gas-phase reaction LaMe3 + H2O → LaMe2(OH) + CH4 | PBE0-D3(BJ) (remark: not checked against measurements; the reactants first form a complex; the barrier from the reactants' complex may be much higher) | one-step activation enthalpy at 298 K relative to the separated reactants: -79.0 kJ/mol | activation entropy at 298 K and 1 bar for a single step, relative to separated reactants: -140 J/(mol K)